DFT results

1. hexagonal Hf<sub>3</sub>Pt<sub>2</sub>NiAl<sub>3</sub> [P-62m, no. 189]: PBEsol density of states within about 0.2 eV of the Fermi level 0.286 states/eV per atom, shear modulus (Hill average) 82.85 GPa, Young's modulus (Hill average) 213.7 GPa, elastic constant C11 275.8 GPa, elastic constant C12 102.0 GPa, elastic constant C13 137.8 GPa
2. cubic Ca<sub>8</sub>Rh [Fm-3m, no. 225]: MGGAC (remark: doubtful) density of states within about 0.2 eV of the Fermi level 0.795 states/eV per atom
3. ZrTiCu, film with its surfaces parallel to the (110) planes, about 9 Å thick, with Au for the outermost Cu: v2-sregTM density of states within about 0.2 eV of the Fermi level 0.949 states/eV per atom, spin polarisation near the Fermi level 6.15 %, largest spin moment on one atom 0.752 μB
4. MoB, film with its surfaces parallel to the (100) planes, about 8 Å thick, with Ta for the outermost Mo: HSE06 density of states within about 0.2 eV of the Fermi level 0.448 states/eV per atom
5. rhombohedral CoNiCu<sub>2</sub> (11-20) [R3m, no. 160], 6.2 Å film: HISS density of states within about 0.2 eV of the Fermi level 0.233 states/eV per atom, spin polarisation near the Fermi level 0.26 %, largest spin moment on one atom 2.197 μB
6. hexagonal Co<sub>5</sub>Ge<sub>3</sub> (10-11) [P6<sub>3</sub>/mcm, no. 193], 3.7 Å film: r²SCAN density of states within about 0.2 eV of the Fermi level 0.461 states/eV per atom, spin polarisation near the Fermi level -6.86 %, largest spin moment on one atom 1.924 μB
7. cubic ordered LaIn<sub>0.5</sub>Ga<sub>0.5</sub> (1 1 0) [Fm-3m, no. 225], 8.1 Å film: v2-sregTM density of states within about 0.2 eV of the Fermi level 1.248 states/eV per atom
8. hexagonal CeAgPb (10-10) [P6<sub>3</sub>mc, no. 186], 8.4 Å film: LDA density of states within about 0.2 eV of the Fermi level 3.927 states/eV per atom, spin polarisation near the Fermi level 85.82 %, largest spin moment on one atom 0.773 μB
9. tetragonal TaIr<sub>4</sub>Al<sub>5</sub> (1 1 0) [P4/mmm, no. 123], 8.3 Å film: PBEsol density of states within about 0.2 eV of the Fermi level 0.409 states/eV per atom
10. MnAl2Ge, (001) film, about 8 Å thick (on the ordered crystal's own axes), with Tl for the outermost Al: MS1 density of states within about 0.2 eV of the Fermi level 0.531 states/eV per atom, spin polarisation near the Fermi level -42.14 %, largest spin moment on one atom 2.774 μB
11. monoclinic Ba<sub>2</sub>AgIn<sub>2</sub> (0 1 0) [C2/m, no. 12], 7.8 Å film: HSE06 density of states within about 0.2 eV of the Fermi level 0.538 states/eV per atom
12. Mg2Ir3Sb, (10-10) film, about 8 Å thick (on the ordered crystal's own axes): r²SCAN density of states within about 0.2 eV of the Fermi level 0.603 states/eV per atom
13. Y5Sn3 [I4/mcm], (101) surface, 10.8 Å film: LDA density of states within about 0.2 eV of the Fermi level 1.129 states/eV per atom
14. tetragonal Sr<sub>2</sub>CoTcO<sub>6</sub> [I4/m, no. 87]: PBEsol (remark: not the ground state) density of states within about 0.2 eV of the Fermi level 0.529 states/eV per atom, spin polarisation near the Fermi level -82.03 %, elastic constant C11 243.5 GPa, elastic constant C12 85.23 GPa, elastic constant C13 145.3 GPa, elastic constant C33 206.3 GPa
15. hexagonal YZrCu<sub>2</sub>Ga<sub>2</sub> [P-6m2, no. 187]: optB88-vdW density of states within about 0.2 eV of the Fermi level 0.791 states/eV per atom
16. cubic Nb<sub>3</sub>Cr (1 1 0) [Fm-3m, no. 225], 11.2 Å film: HSE06 density of states within about 0.2 eV of the Fermi level 0.946 states/eV per atom
17. monoclinic Ga<sub>2</sub>Al<sub>3</sub>O<sub>8</sub> (1 1 0) [C2/m, no. 12], 14.5 Å film: HSE06 density of states within about 0.2 eV of the Fermi level 0.344 states/eV per atom
18. monoclinic Sr<sub>5</sub>Si<sub>4</sub> (0 1 0) [C2/m, no. 12], 4.8 Å film: HSE06 density of states within about 0.2 eV of the Fermi level 0.515 states/eV per atom
19. SrIr2As2 [I4/mmm], (100) surface, 4.0 Å film: r²SCAN+SOC density of states within about 0.2 eV of the Fermi level 0.884 states/eV per atom
20. tetragonal Mg<sub>6</sub>AuGa (1 0 0) [I4/mmm, no. 139], 12.3 Å film: PBEsol density of states within about 0.2 eV of the Fermi level 0.376 states/eV per atom
21. Ta2NbP3 [R32], (10-10) surface, 6.6 Å film: r²SCAN+SOC (remark: doubtful: the average over energy may be far from the value at the Fermi level itself, and can even change the other way) density of states within about 0.2 eV of the Fermi level 0.353 states/eV per atom
22. rhombohedral Ta<sub>7</sub>Rh<sub>6</sub> (10-11) [R-3m, no. 166], 8.8 Å film: HSE06 density of states within about 0.2 eV of the Fermi level 0.784 states/eV per atom
23. TiPt3Si6 [P3m1]: v2-sregTM density of states within about 0.2 eV of the Fermi level 0.403 states/eV per atom
24. rhombohedral Y<sub>4</sub>Ag<sub>2</sub>InGa [R-3m, no. 166]: LDA density of states within about 0.2 eV of the Fermi level 0.874 states/eV per atom
25. Au3GeSb [P-1]: HSEsol density of states within about 0.2 eV of the Fermi level 0.276 states/eV per atom
26. tetragonal Ga<sub>6</sub>Sn (1 0 1) [P4/nbm, no. 125], 9.4 Å film: r²SCAN (remark: doubtful) density of states within about 0.2 eV of the Fermi level 0.407 states/eV per atom
27. Sr2AuAl [R3m]: r²SCAN density of states within about 0.2 eV of the Fermi level 0.818 states/eV per atom
28. Mg<sub>4</sub>IrCu<sub>2</sub>, film with its surfaces parallel to the (0001) planes, about 14 Å thick (on the ordered crystal's own axes), with In for the outermost Mg: r²SCAN density of states within about 0.2 eV of the Fermi level 0.418 states/eV per atom
29. orthorhombic Sc<sub>2</sub>SiSe (0 0 1) [Cmcm, no. 63], 7.4 Å film: mBEEF (remark: doubtful: the average over energy may be far from the value at the Fermi level itself, and can even change the other way) density of states within about 0.2 eV of the Fermi level 0.676 states/eV per atom
30. orthorhombic Y<sub>3</sub>Cu<sub>2</sub> [Cmmm, no. 65]: LDA density of states within about 0.2 eV of the Fermi level 1.063 states/eV per atom
31. tetragonal Ir<sub>2</sub>Zn<sub>2</sub>B (1 0 0) [P4/mbm, no. 127], 8.5 Å film: HSE06 (remark: doubtful) density of states within about 0.2 eV of the Fermi level 0.216 states/eV per atom
32. AgCd2GaO4 [I-42m]: r²SCAN density of states within about 0.2 eV of the Fermi level 0.169 states/eV per atom